Calculated properties

[r2SCAN+DMFT at 600 K with a fixed double counting] tetragonal PtPdCo₆ (space group P4/mmm): share of the density of states projected onto magnetic ions at the poorer gap edge in dynamical mean-field theory (0 if there is no gap or a wide band sets it) = 0.00 %
[r2SCAN+DMFT at 600 K with a fixed double counting] Ti3Mn3N (space group Fd-3m), double counting: fixed, bands: r2scan, kelvin: 600: share of the density of states projected onto magnetic ions at the poorer gap edge in dynamical mean-field theory (0 if there is no gap or a wide band sets it) = 0.00 %
[r2SCAN+DMFT at 600 K with a fixed double counting] CaCu5-type GdFe5 (space group P6/mmm): share of the density of states projected onto magnetic ions at the poorer gap edge in dynamical mean-field theory (0 if there is no gap or a wide band sets it) = 0.00 %
[r2SCAN+DMFT at 600 K with a fixed double counting] hexagonal Ni₃Co₄B₃ (space group P6₃mc), double counting: fixed, bands: r2scan, kelvin: 600: share of the density of states projected onto magnetic ions at the poorer gap edge in dynamical mean-field theory (0 if there is no gap or a wide band sets it) = 0.00 %
[PBEsol+DMFT at 600 K] orthorhombic MnBe₂O₃ (space group Pna2₁), double counting: following, bands: pbesol, kelvin: 600: share of the density of states projected onto magnetic ions at the poorer gap edge in dynamical mean-field theory (0 if there is no gap or a wide band sets it) = 0.00 %
[PBEsol+DMFT at 600 K with a fixed double counting] tetragonal CuNiFe₂ (space group P4/mmm), double counting: fixed, bands: pbesol, kelvin: 600: share of the density of states projected onto magnetic ions at the poorer gap edge in dynamical mean-field theory (0 if there is no gap or a wide band sets it) = 0.00 %, DMFT average long-lived local moment per Fe atom = 2.19 μB
[r2SCAN+DMFT at 600 K with a fixed double counting] FeRu2RhAl5 (space group Cmcm), double counting: fixed, bands: r2scan, kelvin: 600: share of the density of states projected onto magnetic ions at the poorer gap edge in dynamical mean-field theory (0 if there is no gap or a wide band sets it) = 0.00 %
[r2SCAN+DMFT at 600 K with a fixed double counting] rhombohedral VBaO₃ (space group R3̄m), double counting: fixed, bands: r2scan, kelvin: 600: share of the density of states projected onto magnetic ions at the poorer gap edge in dynamical mean-field theory (0 if there is no gap or a wide band sets it) = 0.00 %
[r2SCAN+DMFT at 600 K with a fixed double counting] rhombohedral Al₃CrC₃ (space group R3m), double counting: fixed, bands: r2scan, kelvin: 600: share of the density of states projected onto magnetic ions at the poorer gap edge in dynamical mean-field theory (0 if there is no gap or a wide band sets it) = 0.00 %
[PBEsol+DMFT at 600 K with a fixed double counting] tetragonal dicobalt silicide (Co₂Si) (space group I4/mcm), double counting: fixed, bands: pbesol, kelvin: 600: share of the density of states projected onto magnetic ions at the poorer gap edge in dynamical mean-field theory (0 if there is no gap or a wide band sets it) = 0.00 %
[PBEsol+DMFT at 600 K with a fixed double counting] cubic CuCoFe₂ (space group Fm3̄m), double counting: fixed, bands: pbesol, kelvin: 600: share of the density of states projected onto magnetic ions at the poorer gap edge in dynamical mean-field theory (0 if there is no gap or a wide band sets it) = 0.00 %, DMFT average long-lived local moment per Fe atom = 2.36 μB
[r2SCAN+DMFT at 600 K with a fixed double counting] tetragonal CoFe₄Li₅As₅ (space group P4/n), double counting: fixed, bands: r2scan, kelvin: 600: share of the density of states projected onto magnetic ions at the poorer gap edge in dynamical mean-field theory (0 if there is no gap or a wide band sets it) = 0.00 %